Computed values

polar orthorhombic Hf₀.₅Zr₀.₅O₂ (space group 29) with cation-site Y at 12.5% and compensating O vacancies on 3.12% of the O sublattice, zero external stress, one Hf₁₄Zr₁₄Y₄O₆₂ SQS supercell, one domain, index 1 for the long axis and 3 for the polar axis, pointing along P relative to fluorite / DFT-LDA (remark: not checked against measurements) / elastic tensor component C11 350 GPa / elastic tensor component C22 394 GPa / elastic tensor component C33 396 GPa / elastic tensor component C23 143 GPa / elastic tensor component C13 132 GPa / elastic tensor component C12 159 GPa
wz-ZnO with a cation-site Be concentration of 25%, (0001) film, +3% epitaxial strain, one Zn₃₆Be₁₂O₄₈ SQS supercell, single-domain state / DFT (PBEsol) (remark: not checked against measurements) / elastic tensor component C11 210 GPa / elastic tensor component C12 101 GPa / elastic tensor component C13 101 GPa / elastic tensor component C33 196 GPa / elastic tensor component C44 54 GPa
wz-GaN with a cation-site Sc concentration of 33.3%, unstressed single-domain crystal, disorder represented by a single Ga₃₂Sc₁₆N₄₈ quasirandom cell / r²SCAN+rVV10 (remark: not checked against measurements) / elastic tensor component C11 287 GPa / elastic tensor component C12 143 GPa / elastic tensor component C13 125 GPa / elastic tensor component C33 234 GPa / elastic tensor component C44 78 GPa
wurtzite GaN with In on 8.33% of the cation sites, (0001) film at -2% biaxial strain, one quasi-random Ga44In4N48 cell, single domain / DFT (PBEsol) (remark: not checked against measurements) / elastic tensor component C11 359 GPa / elastic tensor component C12 154 GPa / elastic tensor component C13 103 GPa / elastic tensor component C33 403 GPa / elastic tensor component C44 83 GPa
polar orthorhombic Hf₀.₅Zr₀.₅O₂ (space group 29) with cation-site Eu at 18.8% and compensating O vacancies on 4.69% of the O sublattice, zero external stress, one Hf₁₃Zr₁₃Eu₆O₆₁ SQS supercell, one domain, index 1 for the long axis and 3 for the polar axis, pointing along P relative to fluorite / r²SCAN+rVV10 (remark: not checked against measurements; the polar phase is strongly distorted; a more distorted form of the stress-free polar phase is lower) / elastic tensor component C11 314 GPa / elastic tensor component C22 368 GPa / elastic tensor component C33 355 GPa / elastic tensor component C23 133 GPa / elastic tensor component C13 108 GPa / elastic tensor component C12 135 GPa
wurtzite Zn0.67Mg0.33O with Sc on 4.17% of the cation sites and compensating vacancies on 2.08% of the cation sites, stress-free, one quasi-random Zn29Mg16Sc2O48 cell, single domain / DFT-LDA (remark: not checked against measurements) / elastic tensor component C11 203 GPa / elastic tensor component C12 125 GPa / elastic tensor component C13 107 GPa / elastic tensor component C33 165 GPa / elastic tensor component C44 43 GPa
wz-AlN with a cation-site Sc concentration of 27.1%, unstressed single-domain crystal, disorder represented by a single Al₃₅Sc₁₃N₄₈ quasirandom cell / HSE06 hybrid DFT / elastic tensor component C11 329 GPa / elastic tensor component C12 147 GPa / elastic tensor component C13 131 GPa / elastic tensor component C33 240 GPa / elastic tensor component C44 106 GPa
AlN (wurtzite), Zn content 12.5% and Zr content 12.5% of cation sites, unstressed single-domain crystal, disorder represented by a single Al₃₆Zn₆Zr₆N₄₈ quasirandom cell / r²SCAN+rVV10 (remark: not checked against measurements) / elastic tensor component C11 338 GPa / elastic tensor component C12 147 GPa / elastic tensor component C13 121 GPa / elastic tensor component C33 276 GPa / elastic tensor component C44 100 GPa
Mg- and Ta-codoped o-ZrO₂ (Pca2₁), Mg at 3.12% and Ta at 6.25% of the cation sublattice, zero external stress, one Zr₂₉Ta₂MgO₆₄ SQS supercell, one domain, index 1 for the long axis and 3 for the polar axis, pointing along P relative to fluorite / r²SCAN+rVV10 (remark: not checked against measurements) / elastic tensor component C11 364 GPa / elastic tensor component C22 383 GPa / elastic tensor component C33 371 GPa / elastic tensor component C23 123 GPa / elastic tensor component C13 104 GPa / elastic tensor component C12 140 GPa
wz-GaN with a cation-site Sc concentration of 50%, (0001) film, +3% epitaxial strain, one Ga₂₄Sc₂₄N₄₈ SQS supercell, single-domain state / DFT-LDA (remark: not checked against measurements) / elastic tensor component C11 258 GPa / elastic tensor component C12 155 GPa / elastic tensor component C13 127 GPa / elastic tensor component C33 128 GPa / elastic tensor component C44 105 GPa
wz-AlN with a cation-site B concentration of 4.17%, (0001) film, +3% epitaxial strain, one Al₄₆B₂N₄₈ SQS supercell, single-domain state / DFT-LDA (remark: not checked against measurements) / elastic tensor component C11 349 GPa / elastic tensor component C12 104 GPa / elastic tensor component C13 113 GPa / elastic tensor component C33 284 GPa / elastic tensor component C44 128 GPa
polar orthorhombic (Pca21) ZrO2 with Gd on 3.12% of the cation sites, Ga on 3.12% of the cation sites and compensating vacancies on 1.56% of the O sites, stress-free, one quasi-random Zr30GdGaO63 cell, single domain, axis 1 the long one and 3 along the polarization as counted from fluorite / HSE06 hybrid DFT (remark: not checked against measurements) / elastic tensor component C11 317 GPa / elastic tensor component C22 395 GPa / elastic tensor component C33 394 GPa / elastic tensor component C23 132 GPa / elastic tensor component C13 97 GPa / elastic tensor component C12 130 GPa